formula; symmetry; case; theory; remark; result
Mg2VO3; P-3m1; Mg 2p3/2 XPS peak; HSE; -; binding energy from the valence band top 50.08 eV
Cs2Ba2(CO3)3; I213; -; r²SCAN; signs depend on the cell's orientation; Pockels coefficient (r41) -0.22 pm/V
Ba3MgSi2; Ibam; at 600 K; r²SCAN; -; "cubic forces at classical thermal displacements percent of harmonic 29; four phonon percent of heat carrying phonons scattering 15; tunnelling percent of conductivity 18"
TlBaVO4; Pnma; -; r²SCAN; has imaginary modes; "electronic permittivity 4.08; refractive index 2.02; birefringence 0.064; reflectance below the gap 0.114; electronic polarisability 14.8 Å³ per formula unit; highest polar longitudinal frequency 879 cm-1"
CuIrF6; P-1; -; r²SCAN; -; "mean phonon frequency (Cu) 201 cm-1; mean phonon frequency (Ir) 191 cm-1; mean phonon frequency (F) 328 cm-1"
Ca2Pt3Zn; R-3m; -; r²SCAN; -; "plasma energy (a) 3.6 eV; plasma energy (c) 4.6 eV"
Zn4B6O13; I-43m; electron transport; HSE06+SOC; -; "Seebeck coefficient at 300 K (doping 1e+18 per cm³) -436 μV/K; Seebeck coefficient at 300 K (doping 1e+19 per cm³) -243 μV/K; Seebeck coefficient at 300 K (doping 1e+20 per cm³) -87 μV/K; Seebeck coefficient at 300 K (doping 1e+21 per cm³) -20 μV/K"
YCuMgSe3; P21/m; -; r²SCAN; -; "energy above hull 24 meV/atom; cohesive energy 4.31 eV/atom; density 5.34 g/cm³"
Mg30CdZnO32; P4/mmm; -; r²SCAN; -; "vibrational free energy (50 K) 72 meV/atom; vibrational free energy (100 K) 72 meV/atom; vibrational free energy (200 K) 67 meV/atom; vibrational free energy (298 K) 56 meV/atom; vibrational free energy (600 K) -14 meV/atom; vibrational free energy (1000 K) -162 meV/atom"
PbCrO(BO3); Pnma; at 600 K; r2SCAN+U; -; "median speed (heat carriers along the worst direction) 1.5 km/s; median lifetime (heat carriers along the worst direction) 13 ps"
Na2TiOS2; P21/c; electron transport; HSE06+SOC; The electrons are so heavy that they may hop rather than move in bands, which the calculation assumes; "Seebeck coefficient at 900 K (doping 1e+18 per cm³) -838 μV/K; Seebeck coefficient at 900 K (doping 1e+19 per cm³) -640 μV/K; Seebeck coefficient at 900 K (doping 1e+20 per cm³) -441 μV/K; Seebeck coefficient at 900 K (doping 1e+21 per cm³) -243 μV/K"
BiAlSe3; Ama2; -; r2SCAN+rVV10; has imaginary modes; "most imaginary phonon frequency -11 cm-1; highest phonon frequency 426 cm-1; highest longitudinal phonon frequency at gamma 426 cm-1"
ZnAlSbTe; R3m; at 300 K; r2SCAN+rVV10; -; "frequency below which heat is carried in 100 nm grains (50%) 63 cm-1; frequency below which heat is carried in 100 nm grains (90%) 107 cm-1"
Ba2Co2ClF7; P21/m; -; r2SCAN+U; -; isochoric specific heat at 298 K 0.479 J/(g K)
PrAuGe; P63mc; holes in the valence band; HSE; -; "Seebeck coefficient at 600 K (doping 1e+18 per cm³) -13 μV/K; Seebeck coefficient at 600 K (doping 1e+19 per cm³) -13 μV/K; Seebeck coefficient at 600 K (doping 1e+20 per cm³) -11 μV/K; Seebeck coefficient at 600 K (doping 1e+21 per cm³) 16 μV/K"
SrRhTeO6; P312; -; r²SCAN; -; isochoric specific heat at 298 K 0.404 J/(g K)